DFT results

When Sc<sub>2</sub>SbTe<sub>5</sub> (space group C2/m) is calculated with r²SCAN+rVV10, the computed band gap is 0.46 eV.